transition-state theory on RPBE with r2SCAN+rVV10's prefactor gives a single In adatom at a type-A step edge (square microfacet) of Os(0001) (remark: the same calculation in r2SCAN+rVV10 missed its lab check on barriers; only a scale, as the barrier is under 3 kT) a rate per path of descending the step by a hop (400 °C) of 4.8e+10 s⁻¹.